Within a calculation of effective masses (r²SCAN on HSE06's structure, without spin-orbit coupling), RbSbO₂ (C2/c, #15) is found to have an effective hole mass m_h* along the direction of smallest mass of 1.19 mₑ, an effective hole mass m_h* along the direction of largest mass of 16.52 mₑ, a splitting between the top two valence bands at the VBM of 1.35 eV, a minimum energy separation to the next conduction band for states near the CBM of 1.30 eV and a smallest energy separation to the next band among states near the valence band maximum of 1.02 eV.
BaSnS2 (P21/c) was studied in DFT-r2SCAN, where its clamped-ion permittivity ε_∞ computed with the r2SCAN functional equals 6.48.